Formula	Symmetry	Method	Remark	Mixing energy relative to In₅As₄Sb and In₅P₄Sb in the I4̄ structure [meV/atom]
triclinic As₂In₅P₂Sb	#1	HSE12	doubtful: it includes the strain energy of another functional's geometry	1.466